an O vacancy with added S near the interface of amorphous Al2O3 on amorphous InGaZnO4, 0.2 Å into the amorphous InGaZnO4 from interface 1 | HSE06 (remark: one site in one model; this method missed its lab check) | isotropic S-33 hyperfine coupling of the atom with the most spin (charge state +3): 21.5 MHz
V_O–S complex near the a-SiO₂/a-InGaZnO₄ interface, 1.3 Å into the amorphous InGaZnO4 from interface 1 | HSE06 (remark: one site in one model; this method missed its lab check) | isotropic S-33 hyperfine coupling of the atom with the most spin (charge state +3): 32.6 MHz
V_O–S complex near the a-HfO₂/a-In₂O₃ interface, 1.0 Å into the amorphous HfO2 from interface 1 | HSE06 (remark: one site in one model; this method missed its lab check) | isotropic S-33 hyperfine coupling of the atom with the most spin (charge state +3): 21.7 MHz